DFT results

When Fd-3m SrPd2(111) on P63/mmc WSe2(0001) is calculated with r²SCAN+rVV10 (remark: this method failed a lab check: work of separation), the interfacial work of separation is 0.978 J m-2. We ran r²SCAN+rVV10 on C2/m Ti8Se3(20-1) on Pm-3m NiAl(110) and found that its interfacial work of separation is 3.33 J m-2, its shortest nearest-neighbor distance across the interface is 2.30 Å and its junction contact potential is -1.16 eV. We ran r²SCAN+rVV10 on BeS (111)B [F-43m] deposited on Ge (111) [Fd-3m], fit 2 and found that its interfacial work of separation is 0.886 J m-2, its shortest nearest-neighbor distance across the interface is 2.13 Å and its interface dipole (ID) is 0.125 eV. When Fm-3m Li2O(111) on P-3m1 Ge2Sb2Te5(0001) is calculated with r²SCAN+rVV10, the interfacial work of separation is 0.296 J m-2, the shortest nearest-neighbor distance across the interface is 2.87 Å and the interface dipole (ID) is -0.534 eV. When Rh (111) [Fm-3m] deposited on GaAs (111)A [F-43m], fit 2 is calculated with r²SCAN+rVV10 (remark: this method failed a lab check: work of separation), the interfacial work of separation is 2.60 J m-2. When PtO2 (010) [Pnnm] deposited on GdScO3 (100) [Pnma] is calculated with r²SCAN+rVV10, the interfacial work of separation is 2.76 J m-2, the shortest nearest-neighbor distance across the interface is 1.96 Å and the interface dipole (ID) is 3.00 eV. We ran r²SCAN+rVV10 on Cu2ZnGeTe4 (100) [I-4] deposited on AuBr (001) [P42/ncm], fit 2 and found that its interfacial work of separation is 0.169 J m-2, its shortest nearest-neighbor distance across the interface is 3.63 Å and its interface dipole (ID) is 0.136 eV. We ran r²SCAN+rVV10 on Al (111) [Fm-3m] deposited on ZrS3 (001) [P21/m] (remark: this method failed a lab check: work of separation) and found that its interfacial work of separation is 0.688 J m-2. We ran r²SCAN+rVV10 on LaSn3 (111) [Pm-3m] deposited on Pr (0001) [P63/mmc] and found that its interfacial work of separation is 1.86 J m-2, its shortest nearest-neighbor distance across the interface is 3.13 Å and its junction contact potential is 0.380 eV. We ran r²SCAN+rVV10 on GaP (110) [F-43m] deposited on SiGe (110) [F-43m] and found that its interfacial work of separation is 2.57 J m-2, its shortest nearest-neighbor distance across the interface is 2.28 Å and its interface dipole (ID) is -0.138 eV. We ran r²SCAN+rVV10 on P42/mnm TiO2(110) on I41/amd ZrSiO4(100) and found that its interfacial work of separation is 0.744 J m-2, its shortest nearest-neighbor distance across the interface is 2.11 Å and its interface dipole (ID) is 0.395 eV. When Ca3GeO (100) [Imma] deposited on AgAlTe2 (101) [I-42d] is calculated with r²SCAN+rVV10, the interfacial work of separation is 1.27 J m-2, the shortest nearest-neighbor distance across the interface is 2.47 Å and the interface dipole (ID) is -1.95 eV. We ran r²SCAN+rVV10 on Hf (10-11) [P63/mmc] deposited on LaH2 (110) [Fm-3m] and found that its interfacial work of separation is 1.95 J m-2, its shortest nearest-neighbor distance across the interface is 2.05 Å and its junction contact potential is 2.29 eV. We ran r²SCAN+rVV10 on the TiO2 (101) (anatase structure)/Pd (001) interface (remark: this method failed a lab check: a work of adhesion's change between two substrates) and found that its interfacial work of separation is 1.05 J m-2, its work of adhesion (limited to the metal's work of cohesion) is 1.05 J m-2 and its equilibrium contact angle is 120 degrees. When P-3m1 La2O3(0001) on C2/c Lu2SiO5(10-1) is calculated with r²SCAN+rVV10, the interfacial work of separation is 1.31 J m-2, the shortest nearest-neighbor distance across the interface is 2.06 Å and the interface dipole (ID) is -1.25 eV. When Fd-3m Fe3O4(110) on Pm-3m MgAg(110) is calculated with r²SCAN+rVV10, the interfacial work of separation is 2.08 J m-2, the shortest nearest-neighbor distance across the interface is 1.98 Å and the junction contact potential is 1.02 eV. When the Mo2C (110) (ζ-Fe2N type)/Sb (0001) interface is calculated with r²SCAN+rVV10, the interfacial work of separation is 2.15 J m-2, the equilibrium contact angle is 0 degrees and the equilibrium interfacial distance d_0 is 1.69 Å. When LaAlO3 (10-14) [R-3c] deposited on Sr3V2O8 (01-12) [R-3m] is calculated with r²SCAN+rVV10, the interfacial work of separation is 1.54 J m-2, the shortest nearest-neighbor distance across the interface is 2.08 Å and the interface dipole (ID) is 0.641 eV. When the TaN (10−11) (ε-TaN structure)/Mo (110) interface is calculated with r²SCAN+rVV10, the interfacial work of separation is 4.10 J m-2, the work of adhesion (limited to the metal's work of cohesion) is 4.10 J m-2, the equilibrium contact angle is 77.6 degrees and the equilibrium interfacial distance d_0 is 1.49 Å. We ran r²SCAN+rVV10 on MnAs (10-10) [P63/mmc] deposited on W (110) [Im-3m] and found that its interfacial work of separation is 3.17 J m-2, its shortest nearest-neighbor distance across the interface is 2.50 Å and its junction contact potential is -0.0652 eV. When CaSnF6 (01-12) [R-3] deposited on Xe (111) [Fm-3m] is calculated with r²SCAN+rVV10, the interfacial work of separation is 0.123 J m-2, the shortest nearest-neighbor distance across the interface is 3.29 Å and the interface dipole (ID) is -0.200 eV. When P63/mmc WSe2(0001) on I4/mmm Sr3Ti2O7(001) is calculated with r²SCAN+rVV10, the interfacial work of separation is 0.426 J m-2, the shortest nearest-neighbor distance across the interface is 3.29 Å and the interface dipole (ID) is 0.422 eV. We ran r²SCAN+rVV10 on La2SiO5 (010) [P21/c] deposited on TiO2 (100) [P42/mnm] and found that its interfacial work of separation is 0.939 J m-2, its shortest nearest-neighbor distance across the interface is 1.80 Å and its interface dipole (ID) is -1.23 eV. When GeTe (111) [Fm-3m] deposited on CaCrO4 (100) [I41/amd] is calculated with r²SCAN+rVV10, the interfacial work of separation is 0.331 J m-2, the shortest nearest-neighbor distance across the interface is 1.95 Å and the interface dipole (ID) is -0.480 eV.